C_O point defect close to the interface of amorphous HfO2 on amorphous InGa3Zn2O8, z = 6.8 Å into amorphous InGa3Zn2O8, with z = 0 at interface 2
functional: HSE06 hybrid DFT
remark: one site in one model; a metastable level; the glass itself may hold the carrier; includes a wider rearrangement of the stack; this method missed its lab check
transition level above valence band of amorphous InGa3Zn2O8 (+3/+2): 1.86 eV
transition level above valence band of amorphous InGa3Zn2O8 (+1/0): 2.31 eV
transition level above valence band of amorphous InGa3Zn2O8 (-1/-2): 2.50 eV